{"compound": "bare (111) face of copper", "system": "reaction Al(iBu)3 → Al(iBu)2* + iBu* (Al(iBu)3 = triisobutylaluminium) at a full inhibitor layer of aniline (bound by aniline → C6H6N* + ½ H2; 5.4 per nm²), less one molecule per cell,, 1.48 nm² periodic slab, gas held at 10 Pa", "method": "transition-state theory on rev-vdW-DF2//r2SCAN+rVV10", "remark": "not checked against measurements; a surface atom is drawn up, over an unknown barrier; from a constrained structure, not a true saddle; with estimated vibrations", "log10 of the rate constant of the reaction from the adsorbed state in s⁻¹ (250 °C)": -8.2}
{"compound": "amorphous SiO2 with 4.1 OH per 100 Å² of surface", "system": "reaction O-[C3H9Si]* + TiBr4 → O-TiBr3* + [C3H9Si]Br at a full inhibitor layer of (dimethylamino)trimethylsilane (bound by SiMe3(NMe2) + H* → SiC3H9* + C2H7N; 2.8 per nm²), less one molecule per cell,, 1.45 nm² periodic slab, gas held at 10 Pa", "method": "transition-state theory on HSE06-D3(BJ)//r2SCAN+rVV10", "remark": "not checked against measurements; one patch of a glass that a learned potential made; the slab has a lower form; with estimated vibrations", "log10 of the rate constant of the reaction from the adsorbed state in s⁻¹ (400 °C)": -2.3}
{"compound": "amorphous HfO2 with 6.7 OH per 100 Å² of surface", "system": "reaction O-H* + HfCl4 → O-HfCl3* + HCl at a full inhibitor layer of octylphosphonic acid (bound by OctPO3H2 + OH* → PC8H17O3* + H* + H2O; 5.0 per nm²), 1.19 nm² periodic slab, gas held at 10 Pa", "method": "transition-state theory on rev-vdW-DF2//r2SCAN+rVV10", "remark": "not checked against measurements; a surface atom is drawn up, over an unknown barrier; from a constrained structure, not a true saddle; one patch of a glass that a learned potential made; the reference layer relaxed to a lower form; with estimated vibrations", "log10 of the rate constant of the reaction from the adsorbed state in s⁻¹ (250 °C)": -42.2}
{"compound": "TiN(100) (clean surface)", "system": "reaction [C2H5S2]* + MoCl5 → Cl* + [C2H5S2]MoCl4* at a full inhibitor layer of 1,2-ethanedithiol (bound by ethanedithiol → C2H5S2* + ½ H2; 3.4 per nm²), 1.78 nm² periodic slab, gas held at 10 Pa", "method": "transition-state theory on rev-vdW-DF2//r2SCAN+rVV10", "remark": "not checked against measurements; its electronic state is in doubt; the adsorbed precursor is ionized, so this holds only at about one per cell; the reference layer relaxed to a lower form; with estimated vibrations", "log10 of the rate constant of the reaction from the adsorbed state in s⁻¹ (400 °C)": 5.0}